| Crystal | Space group | Case | Theory | Remark | Result |
|---|---|---|---|---|---|
| second transition state in the aqueous cleavage of the Si-O bond of Si(OH)3-OH by water | - | no further explicit waters, etchant at 1 mol/L, associative path; at this point: Si-O breaks and H transfer | ωB97M-V/SMD//B3LYP-D4 | - | Si-O Wiberg bond order (bond to the leaving group) 0.42; IAO net charge q(Si) of the central atom 1.91 e; net atomic charge of the leaving O from IAO population analysis -0.86 e |
| 4H-CSi | - | complex of substitutional P on the Si site and substitutional Ti on the Si site (PSi–TiSi), 4H polytype, charge +1, on the Si site with 4 C at 1.88 to 1.89 Å, atom: C with 1 P at 1.78 Å, 2 Si at 1.90 Å and 1 Ti at 2.05 Å, 1.8 Å from the defect | r2SCAN meta-GGA | - | ground-state partial charge on carbon from Bader analysis -2.34 e; Δq_Bader(C) relative to the pristine bulk 0.39 e |
| adsorbate-free Cu(111) | - | surface Cu atom (bonded to 9 Cu, and to Sn of the adsorbate; level with the adsorbate-free surface's top heavy atom; one of 3 alike) beside reacted Sn(NMe2)4 (split into C6H18N3Sn (on Cu) and C2H6N (on Cu)), surface coverage 0.67 nm⁻² | RPBE ΔSCF on r²SCAN+rVV10 geometries | its lab check passed, but had no case like this; other products may be lower | E_B(Cu 2p3/2) (E_F = 0, calibrated to one experimental line) 932.85 eV; copper 2p3/2 core-electron binding energy shift (ΔCEBE) from the same level in the substrate 0.04 eV |
| amorphous InGaO_x (In/Ga = 1/5) | - | O atom (bonded to 3 Ga; 3.08 Å from the defect) at an O vacancy (charge +2; the missing O was bonded to 4 Ga; nearest metals Ga at 2.2 Å, Ga at 2.3 Å, Ga at 3.1 Å, Ga at 3.1 Å and Ga at 3.1 Å) | LAK on r²SCAN geometries | such values missed their lab check; a learned potential made the glass; includes a lasting rearrangement of the glass | C_Q (e²qQ/h) of ¹⁷O 5.26 MHz |
| the reaction HI* → H* + I* on Si-terminated tetragonal WSi2(112) precovered with 4.8 Cl per nm² | - | 1.24 nm² cell | harmonic transition-state theory on r²SCAN+rVV10//rev-vdW-DF2 | the same calculation in rev-vdW-DF2 missed its lab check on clean surfaces' barriers; the surface itself rearranges; the layer rearranges into a higher form than its reference, and a lower one may exist | log10 of the reverse rate coefficient in s⁻¹ per surface site at 300 °C, for unit coverages of the reacting species 0.7 |
| AlOs | Pm-3m, #221 | free-standing [111] NW (diameter 0.45 nm), wire stoichiometry Al3Os3, 6 atoms in the 1D unit cell, temperature 300 K, axial current flow | r2SCAN meta-GGA | not checked against measurements; another spin state competes | ballistic conductance for a Fermi level shift of -0.2 eV 3.99 G₀; ballistic conductance for a Fermi level shift of -0.1 eV 4.00 G₀; ballistic conductance for a Fermi level shift of +0.1 eV 3.99 G₀; ballistic conductance for a Fermi level shift of +0.2 eV 3.97 G₀ |
| adsorbate-free Mo(110) | - | band of the antisymmetric N-C stretch of CH3 bonded to N (mixed with the rock of CH3 bonded to N; one mode per cell) at the reacting site before the step NMe2* → MeN=CH2* + H* (earlier: NMe2 is adsorbed alone), supercell cross-section 1.1 nm² | r²SCAN+rVV10 | - | average length of the stretching bonds 1.470 Å; bond-parallel Cartesian force constant k_∥ between the two bonded atoms 17.6 eV/Å²; relative contribution of the named vibration to the band 61 % |
| rhombohedral FOY | - | substitutional Cd on the Y site (CdY), under the most favourable growth conditions for the dopant, Δμ_Cd = -1.42 eV and Δμ_Y = -8.27 eV relative to the elemental phases | r²SCAN with HSE06 band edges | an unsure finite-size correction; not checked against measurements | formation energy at the VBM for charge state -4 22.25 eV |
| bond scission in Al(C2H5)3* to give Al(C2H5)2* and C2H5* on Al-terminated Al3Ti(110) with a pre-existing Cl adlayer of 10.0 atoms per nm² | - | cell cross-section 1.4 nm^2 | harmonic transition-state theory on r²SCAN+rVV10//rev-vdW-DF2 | the same calculation in rev-vdW-DF2 missed its lab check on clean surfaces' barriers; the layer has a lower arrangement that the search missed; the surface itself rearranges; may include a further rebuilding of the surface; no saddle was found on the path; may be too fast, as any rise to the separated fragments isn't counted | log10 of the reactive sticking coefficient at 300 °C, neglecting site blocking by the layer -0.3 |
| W | Pm-3n, #223 | interstitial P atom (P_i), energetically favored site, phosphorus surrounded by 5 W, supplied by PH3 decomposition giving off H2 | r²SCAN+rVV10 on rescaled r²SCAN geometries | not checked against measurements | E_sol (no ZPE) 3.86 eV; energy of dissolution (r2SCAN ZPVE included) 3.71 eV |
| α-cristobalite SiO2(101) at a hydroxyl coverage of 4.9 nm⁻² (one OH per silanol Si) | - | reaction O-WF5* + AcOH → O-WF4(OAc)* + HF (co-reactant's ligand exchange; following O-H* + WF6 → O-WF5* + HF; the grafted W is bonded to one O of the surface), slab area 1.63 nm² per cell | r²SCAN+rVV10 | - | TS bond length of the new H-F bond 1.04 Å; TS bond length of the new W-O bond 1.97 Å; TS bond length of the scissile O-H bond 1.33 Å; TS bond length of the scissile W-F bond 2.66 Å |
| slab model of the antipolar orthorhombic Pbca ZrO2 (001) surface (free-standing, 6 cation layers) | - | indices for (a, b, c) = (10.1, 5.3, 5.1) Å, 2 HF(ads) per 53 Å² on each side | one-shot HSE06 on r²SCAN+rVV10 orbitals and geometries | this method missed its lab check; sensitive to the arrangement of H; the k-mesh can miss a band edge | depth of the bulk valence band maximum below the average of the two surface vacuum levels 8.08 eV |
| hydroxylated m-HfO2 (-111) bearing 2.3 on-top and 2.3 bridge-bonded OH/nm², after replacement of OH by F at 4.6/nm² | - | one impact of a neutral 25 eV Ar atom, at normal incidence onto a 0 K slab, aimed 0.1 Å from the highest Hf, flight line 1.88 Å from F (height 0.6 Å above the top) and 0.10 Å from Hf (depth 0.4 Å below the top) | r²SCAN molecular dynamics | the total energy wasn't well conserved; one trajectory, not a mean | maximum recoil energy of any O target atom 1.59 eV; maximum recoil energy of any Hf target atom 11.71 eV; maximum recoil energy of any F target atom 0.71 eV |
| amorphous InGaZnO4 (cooled at 3 K/ps) | - | O atom (bonded to 1 In, 1 Ga and 2 Zn; 2.64 Å from the defect) at an O vacancy with one H 3.6 Å away (charge -1; as H on metal; the missing O was bonded to 2 In and 1 Zn; the metals nearest to the vacant site are Zn at 1.4 Å, Ga at 1.5 Å, In at 2.4 Å, Zn at 2.9 Å and Zn at 3.5 Å) | r2SCAN meta-GGA | such values missed their lab check; a learned potential made the glass; metals trap two of the electrons, and in HSE06 such forms are almost never as stable as charge +1 | C_Q (e²qQ/h) of ¹⁷O 2.45 MHz; EFG asymmetry parameter η 0.80 |
| amorphous 1:2:1 indium-gallium-zinc oxide | - | O atom (bonded to 1 Ga and 2 Zn; 2.83 Å from the defect) at an O vacancy holding one H (charge +1; as H on metal; the missing O was bonded to 1 In and 2 Ga; nearest metals Ga at 1.6 Å, Ga at 2.8 Å, In at 2.8 Å, In at 2.9 Å and Zn at 3.2 Å) | LAK on r²SCAN geometries | such values missed their lab check; a learned potential made the glass | C_Q (e²qQ/h) of ¹⁷O 4.29 MHz |
| amorphous In-Zn oxide (In:Zn = 1:1) | - | O atom (bonded to 2 In and 2 Zn; 2.96 Å from the defect) at an O vacancy holding one H (charge +1; as H on metal; the missing O was bonded to 2 In and 2 Zn; nearest metals Zn at 1.9 Å, In at 2.1 Å, In at 2.2 Å, Zn at 2.3 Å and Zn at 3.0 Å) | r2SCAN meta-GGA | not checked against measurements; a learned potential made the glass; without the cell's charged background, about 0.2 eV higher per unit of positive charge; with the core hole its sign may differ | O 1s BE shift (initial state only) vs. mean O BE of the defect-free film -0.20 eV; initial-state O 1s core-level shift (CLS) from the same atom's binding energy in the pristine structure 0.09 eV |
| reactant complex of the gas-phase oxidative addition Ru(CH3)Cp(CO) + H2O → RuH(CH3)Cp(OH)(CO) | - | S = 0 | ωB97X-D3(BJ) | - | entropy relative to the separated reactants at 298 K and 1 bar -146.7 J/(mol K); Hirshfeld charge of the first reactant fragment -0.17 e |
| intermediate in the aqueous oxidation of the Si-Si bond of SiH2-Si on an edge of a ten-atom cage cut from silicon and capped with H, as on a (100) face (a cluster model of silicon) by H2O2 with NH3 | - | 3 further explicit waters, etchant at 1 mol/L, its parts already together, multistep oxidation; at this point: adduct | B3LYP-D4/C-PCM | - | Si–Si(leaving group) distance 2.366 Å; Si–O bond distance (new bond) 1.950 Å; angle subtended at the central atom by the added group and the leaving group 85 degrees |
| diamond-cubic Ge | Fd-3m | C on Ge's site next to a vacancy of Ge, at the measured lattice, charge -2, spin 1, about Cs symmetry, nucleus: Ge with 4 Ge at 2.46 to 2.49 Å, 7.11 Å from the atom with the most spin, mean of 2 alike | HSE06 hybrid DFT | the isotropic part lacks core polarization | ⁷³Ge Fermi contact hyperfine interaction -5.09 MHz; b(⁷³Ge) (hyperfine tensor with A∥ = a + 2b) -1.11 MHz |
| R3m-phase InGaZnO4 doped on the In site at As/(As + In) = 11.1 at.% (1.4×10²¹ As atoms/cm³) | - | Ga and Zn ordered into separate layers, periodic C_1h impurity centers in the neutral charge state, lattice vectors from r2SCAN before doping, SOC off | TASK on r²SCAN geometries | not checked against measurements; another form is close in energy, and other methods may prefer it; the conduction band edge is ill-defined | change in energy on doping of the lowest level arising from the conduction band edge splitting -1.940 eV; fraction of conduction-band-edge spectral weight in the lowest of the split levels 17 %; energy of the second-lowest split conduction-band-edge level in the doped crystal relative to the undoped edge 0.325 eV; fraction of conduction-band-edge spectral weight in the second lowest of the split levels 80 % |
| cubic In2O3 | - | substitutional Tc on the In site (TcIn), 6-fold O-coordinated In site, mean distance 2.18 Å, total magnetic moment 2 μB for q = +2 and 3 μB for q = +1, metastable configuration for q = +2 | HISS | the host also self-traps holes; such barriers missed their lab check, and real ones can be far lower | Marcus hole-capture barrier, q = +1 0.00 eV |
| BPSG (Si28B6P4O75 model, Si:B:P = 14:3:2) | - | reaction P=O + H2 → P(H)-OH of one molecule with one P=O bond, P=O site (1.45 Å, chosen for a low product energy): attacked P bonded to 4 O, the O of the double bond to 1 P | r²SCAN+rVV10 | the glass is a bond-switching model | ΔZPE of the pre-reaction complex (vs. free molecule + bare glass) 0.14 eV; ΔE_ZPE for the reaction (starting from the free gas and the empty glass) 0.32 eV |
| MgO | Fm-3m | C on O's site, net spin 1 μB at charge +3 and 2 μB at charge +2, in a metastable form at charge +2 | DD-r²SCAN | it has rearranged away from the named sites; one charge is never the lowest (negative U); such values missed their lab check | vertical emission energy for radiative electron capture at charge state +3 1.80 eV; optical ionization energy (vertical) for electron detrapping from charge +2 5.18 eV; vertical photoluminescence energy for hole capture at charge +2 3.44 eV; optical ionization energy (vertical) for hole detrapping from charge +3 6.82 eV |
| Si–H oxidation reaction between SiH3-H and H2SO5 in water | - | 3 extra waters included explicitly, relative to the preassociated etchant at 1 M, single-step oxidation path | LC-ωPBE-D3(BJ)/SMD//B3LYP-D4 | this method missed its lab check | Gibbs free energy of association of the separated reactants into the reactant complex at 25 °C 25.9 kJ/mol; G(TS) − G(separated reactants) at 25 °C for the step that forms Si–O and H–O, breaks Si–H and O–O and transfers 2 H 174.5 kJ/mol; product-complex free energy at 25 °C, referenced to the free reactants -413.9 kJ/mol |
| amorphous 1:3:6 indium-gallium-zinc oxide | - | O atom (bonded to 2 Ga and 1 Zn; 2.82 Å from the defect) at interstitial H (charge -1; as a hydroxyl; nearest metals Zn at 2.3 Å, Zn at 2.5 Å, Ga at 2.6 Å, Ga at 2.6 Å and Zn at 2.7 Å) | r2SCAN meta-GGA | not checked against measurements; a learned potential made the glass; it may ionize in a larger cell; metals trap two of the electrons, and in HSE06 such forms are almost never as stable as charge +1; without the cell's charged background, about 0.2 eV higher per unit of positive charge; with the core hole its sign may differ | O 1s BE shift (initial state only) vs. mean O BE of the defect-free film -0.01 eV; initial-state O 1s core-level shift (CLS) from the same atom's binding energy in the pristine structure -0.24 eV |
| reaction Al(EtCp)Cl2* → Al(EtCp)Cl* + Cl* on Al/Co-terminated CoAl(110) | - | - | optB88-vdW//rev-vdW-DF2 | the same calculation in rev-vdW-DF2 missed its lab check; an adsorbate's ring lies on the surface, and has nearly left its metal | transition-state energy relative to the adsorbed reactant 0.11 eV |
| MoN | Pnma | interstitial Ge | optB86b-vdW on r²SCAN geometries | not checked against measurements; the perfect host can distort, which makes this less sure; it pushes an atom of N off its site | E_sol(Ge) vs. bulk Ge 6.92 eV |
| clean (0001) facet of hexagonal La2O3 | - | gain peak (mostly the antisymmetric C-H stretch of CH3 bonded to N; the higher in wavenumber of 2 such) in the infrared difference spectrum (after less before, reacting groups only, field normal to the surface, 20 cm-1 line width) of the step SiMe3(NMe2) → SiMe3* + NMe2*, supercell cross-section 1.2 nm² | r²SCAN+rVV10 | such values missed their lab check in r2SCAN+rVV10; the product may have lower forms | wave number (harmonic) 3020 cm⁻¹ |
| reaction Ir(cod)(Cp)* → Ir(cyclo[CCH2CH2CHCHCH2CH2CH])(Cp)* + H* on Ir(111) precovered with 7.4 O per nm² | - | 1.61 nm² cell, cod: 1,5-cyclooctadiene | harmonic transition-state theory on rev-vdW-DF2 | this method missed its lab check on clean surfaces' barriers; the barrier may be too high, as the path starts above the reactants' lowest state; may be too fast, as any rise to the separated fragments isn't counted | log10 of the forward rate constant in s⁻¹ at 200 °C 0.1; log10 of the forward rate constant in s⁻¹ at 300 °C 2.5; log10 of the forward rate constant in s⁻¹ at 400 °C 4.2 |
| AlNb3 | Pm-3n, #223 | free-standing [100] NW (diameter 0.42 nm), AlNb3 per period, 4 atoms in total | r2SCAN meta-GGA | - | mean change in bond length after relaxation, relative to the as-cut structure -8.3 %; max. NW cross-sectional width (nucleus to nucleus) 2.3 Å |
| amorphous InGaO_x (In/Ga = 2/1) | - | O atom (bonded to 1 In and 2 Ga; 2.91 Å from the defect) at an O vacancy (charge 0; the missing O was bonded to 2 In and 2 Ga; nearest metals Ga at 1.6 Å, In at 2.1 Å, Ga at 2.2 Å, In at 2.4 Å and Ga at 3.4 Å) | r2SCAN meta-GGA | not checked against measurements; a learned potential made the glass; the structure isn't a minimum in HSE06; with the core hole its sign may differ | O 1s BE shift (initial state only) vs. mean O BE of the defect-free film -0.31 eV; initial-state O 1s core-level shift (CLS) from the same atom's binding energy in the pristine structure -0.03 eV |
| bare Au(111) | - | ordered monolayer of C6H6O (R-OH → RO* + ½ H2, R = phenyl) | r²SCAN+rVV10 on rev-vdW-DF2 geometries | this kind of calculation missed its lab check; without the herringbone reconstruction | optimal packing density among 3.43, 3.92 and 4.58 (lowest energy per molecule) 3.43 molecules/nm² |